Simulation summary

[r2SCAN-L] NiAs-type scandium monotelluride (11-20) surface, 18.2-Å-thick slab (remark: doubtful: it includes the strain energy of another functional's geometry): surface energy per unit area = 0.7 J m-2
[GGA-PBEsol] BiGeLiTe3 (11-20) surface in P3m1, 6.4-Å-thick slab: surface energy per unit area = 0.5 J m-2